Computed values

* Sr2Bi2O2S3 (C2/m): r2SCAN rms displacement at 298 K (O, a) 0.104 Å, rms displacement at 298 K (O, b) 0.099 Å, rms displacement at 298 K (O, c) 0.099 Å, rms displacement at 298 K (S, a) 0.113 Å, rms displacement at 298 K (S, b) 0.107 Å, rms displacement at 298 K (S, c) 0.149 Å
* AgB2O4 (I-42d): r2SCAN rms displacement at 298 K (Ag, c) 0.075 Å, rms displacement at 298 K (Ag, perpendicular to c) 0.071 Å, rms displacement at 298 K (B, c) 0.063 Å, rms displacement at 298 K (B, perpendicular to c) 0.061 Å, rms displacement at 298 K (O, c) 0.071 Å, rms displacement at 298 K (O, perpendicular to c) 0.066 Å
* VPt (P4/mmm): r2SCAN rms displacement at 298 K (V, c) 0.057 Å, rms displacement at 298 K (V, perpendicular to c) 0.066 Å, rms displacement at 298 K (Pt, c) 0.070 Å, rms displacement at 298 K (Pt, perpendicular to c) 0.051 Å
* YBO3 (P-1): r2SCAN rms displacement at 298 K (O, a) 0.085 Å, rms displacement at 298 K (O, b) 0.082 Å, rms displacement at 298 K (O, c) 0.083 Å
* CrB-type HfPt: r2SCAN rms displacement at 298 K (Hf, a) 0.064 Å, rms displacement at 298 K (Hf, b) 0.066 Å, rms displacement at 298 K (Hf, c) 0.076 Å, rms displacement at 298 K (Pt, a) 0.088 Å, rms displacement at 298 K (Pt, b) 0.065 Å, rms displacement at 298 K (Pt, c) 0.062 Å
* LiLa4NiO8 (Cmmm): r2SCAN+U rms displacement at 298 K (Li, a) 0.083 Å, rms displacement at 298 K (Li, b) 0.214 Å, rms displacement at 298 K (Li, c) 0.083 Å, rms displacement at 298 K (La, a) 0.075 Å, rms displacement at 298 K (La, b) 0.060 Å, rms displacement at 298 K (La, c) 0.077 Å
* α-cobalt sulphate: r2SCAN+U rms displacement at 298 K (O, a) 0.103 Å, rms displacement at 298 K (O, b) 0.092 Å, rms displacement at 298 K (O, c) 0.090 Å
* Ba2Zr7O16 (R-3): r2SCAN rms displacement at 298 K (Ba, c) 0.065 Å, rms displacement at 298 K (Ba, perpendicular to c) 0.071 Å, rms displacement at 298 K (Zr, c) 0.055 Å, rms displacement at 298 K (Zr, perpendicular to c) 0.060 Å, rms displacement at 298 K (O, c) 0.072 Å, rms displacement at 298 K (O, perpendicular to c) 0.075 Å
* double perovskite calcium orthotellurate: r2SCAN rms displacement at 298 K (O, a) 0.089 Å, rms displacement at 298 K (O, b) 0.087 Å, rms displacement at 298 K (O, c) 0.093 Å
* Ca3Cu2O4Br2 (I4/mmm): r2SCAN+rVV10 rms displacement at 298 K (Ca, c) 0.099 Å, rms displacement at 298 K (Ca, perpendicular to c) 0.084 Å, rms displacement at 298 K (Cu, c) 0.101 Å, rms displacement at 298 K (Cu, perpendicular to c) 0.060 Å, rms displacement at 298 K (O, c) 0.115 Å, rms displacement at 298 K (O, perpendicular to c) 0.078 Å
* 2H-GeSi: r2SCAN rms displacement at 298 K (Ge, c) 0.076 Å, rms displacement at 298 K (Ge, perpendicular to c) 0.079 Å, rms displacement at 298 K (Si, c) 0.077 Å, rms displacement at 298 K (Si, perpendicular to c) 0.080 Å
* Ba3Sr2CaO6 (C2/m): r2SCAN rms displacement at 298 K (Ca, a) 0.098 Å, rms displacement at 298 K (Ca, b) 0.097 Å, rms displacement at 298 K (Ca, c) 0.090 Å, rms displacement at 298 K (O, a) 0.102 Å, rms displacement at 298 K (O, b) 0.102 Å, rms displacement at 298 K (O, c) 0.102 Å
* Ba3CrSn2O9 (C2/m): r2SCAN+U rms displacement at 298 K (Ba, a) 0.070 Å, rms displacement at 298 K (Ba, b) 0.070 Å, rms displacement at 298 K (Ba, c) 0.070 Å, rms displacement at 298 K (Cr, a) 0.056 Å, rms displacement at 298 K (Cr, b) 0.058 Å, rms displacement at 298 K (Cr, c) 0.058 Å
* BiCoO(PO4) (P21/c): r2SCAN+U rms displacement at 298 K (Bi, a) 0.082 Å, rms displacement at 298 K (Bi, b) 0.075 Å, rms displacement at 298 K (Bi, c) 0.082 Å, rms displacement at 298 K (Co, a) 0.076 Å, rms displacement at 298 K (Co, b) 0.083 Å, rms displacement at 298 K (Co, c) 0.083 Å
* Ba2N2F (C2/c): r2SCAN rms displacement at 298 K (F, a) 0.136 Å, rms displacement at 298 K (F, b) 0.159 Å, rms displacement at 298 K (F, c) 0.145 Å
* SrZnSbF (P4/nmm): r2SCAN rms displacement at 298 K (F, c) 0.126 Å, rms displacement at 298 K (F, perpendicular to c) 0.113 Å
* Sr4GeN4 (C2/c): r2SCAN rms displacement at 298 K (N, a) 0.101 Å, rms displacement at 298 K (N, b) 0.099 Å, rms displacement at 298 K (N, c) 0.096 Å
* LaRh2B2C (I4/mmm): r2SCAN rms displacement at 298 K (La, c) 0.084 Å, rms displacement at 298 K (La, perpendicular to c) 0.074 Å, rms displacement at 298 K (Rh, c) 0.068 Å, rms displacement at 298 K (Rh, perpendicular to c) 0.066 Å, rms displacement at 298 K (B, c) 0.074 Å, rms displacement at 298 K (B, perpendicular to c) 0.083 Å
* TbMoO4F (P21/c): r2SCAN rms displacement at 298 K (Tb, a) 0.075 Å, rms displacement at 298 K (Tb, b) 0.079 Å, rms displacement at 298 K (Tb, c) 0.069 Å, rms displacement at 298 K (Mo, a) 0.079 Å, rms displacement at 298 K (Mo, b) 0.071 Å, rms displacement at 298 K (Mo, c) 0.076 Å
* BaNdCuO2(BO3) (P4bm): r2SCAN rms displacement at 298 K (Ba, c) 0.090 Å, rms displacement at 298 K (Ba, perpendicular to c) 0.081 Å, rms displacement at 298 K (Nd, c) 0.069 Å, rms displacement at 298 K (Nd, perpendicular to c) 0.063 Å, rms displacement at 298 K (Cu, c) 0.086 Å, rms displacement at 298 K (Cu, perpendicular to c) 0.061 Å
* Na2Ho2B2TeO10 (P21/c): r2SCAN rms displacement at 298 K (O, a) 0.085 Å, rms displacement at 298 K (O, b) 0.090 Å, rms displacement at 298 K (O, c) 0.084 Å
* Ag2MnAlTe4 (I-4): r2SCAN+rVV10 rms displacement at 298 K (Ag, c) 0.182 Å, rms displacement at 298 K (Ag, perpendicular to c) 0.176 Å, rms displacement at 298 K (Mn, c) 0.146 Å, rms displacement at 298 K (Mn, perpendicular to c) 0.152 Å, rms displacement at 298 K (Al, c) 0.145 Å, rms displacement at 298 K (Al, perpendicular to c) 0.144 Å
* NdScO3 (Pnma): r2SCAN rms displacement at 298 K (O, a) 0.078 Å, rms displacement at 298 K (O, b) 0.083 Å, rms displacement at 298 K (O, c) 0.079 Å
* Pd2GeO6 (C2/m): r2SCAN+rVV10 rms displacement at 298 K (O, a) 0.082 Å, rms displacement at 298 K (O, b) 0.068 Å, rms displacement at 298 K (O, c) 0.087 Å
* Bi3CoO7 (Ama2): r2SCAN+U rms displacement at 298 K (O, a) 0.086 Å, rms displacement at 298 K (O, b) 0.089 Å, rms displacement at 298 K (O, c) 0.092 Å
* SiAsSe (Pnna): r2SCAN+rVV10 rms displacement at 298 K (Si, a) 0.095 Å, rms displacement at 298 K (Si, b) 0.095 Å, rms displacement at 298 K (Si, c) 0.124 Å, rms displacement at 298 K (As, a) 0.099 Å, rms displacement at 298 K (As, b) 0.100 Å, rms displacement at 298 K (As, c) 0.119 Å
* double perovskite Sr2DyNbO6: r2SCAN rms displacement at 298 K (Nb, a) 0.058 Å, rms displacement at 298 K (Nb, b) 0.058 Å, rms displacement at 298 K (Nb, c) 0.058 Å, rms displacement at 298 K (O, a) 0.090 Å, rms displacement at 298 K (O, b) 0.093 Å, rms displacement at 298 K (O, c) 0.092 Å
* Sr2GaSiP (P2_1/m): r2SCAN+rVV10 rms displacement at 298 K (Sr, a) 0.127 Å, rms displacement at 298 K (Sr, b) 0.102 Å, rms displacement at 298 K (Sr, c) 0.106 Å, rms displacement at 298 K (Ga, a) 0.102 Å, rms displacement at 298 K (Ga, b) 0.101 Å, rms displacement at 298 K (Ga, c) 0.110 Å
* SrYAgTe3 (Pnma): r2SCAN+rVV10 rms displacement at 298 K (Y, a) 0.107 Å, rms displacement at 298 K (Y, b) 0.096 Å, rms displacement at 298 K (Y, c) 0.109 Å, rms displacement at 298 K (Te, a) 0.108 Å, rms displacement at 298 K (Te, b) 0.100 Å, rms displacement at 298 K (Te, c) 0.115 Å
* CsCuS4 (P2_12_12_1): r2SCAN+rVV10 rms displacement at 298 K (Cs, a) 0.169 Å, rms displacement at 298 K (Cs, b) 0.160 Å, rms displacement at 298 K (Cs, c) 0.145 Å, rms displacement at 298 K (Cu, a) 0.105 Å, rms displacement at 298 K (Cu, b) 0.140 Å, rms displacement at 298 K (Cu, c) 0.156 Å
* bismuthyl nitrate (BiO(NO3)) (Pcca): r2SCAN+rVV10 rms displacement at 298 K (O, a) 0.141 Å, rms displacement at 298 K (O, b) 0.139 Å, rms displacement at 298 K (O, c) 0.144 Å
* Cu2HgGeSe3S (Cm): r2SCAN rms displacement at 298 K (Cu, a) 0.140 Å, rms displacement at 298 K (Cu, b) 0.130 Å, rms displacement at 298 K (Cu, c) 0.142 Å, rms displacement at 298 K (Hg, a) 0.159 Å, rms displacement at 298 K (Hg, b) 0.141 Å, rms displacement at 298 K (Hg, c) 0.156 Å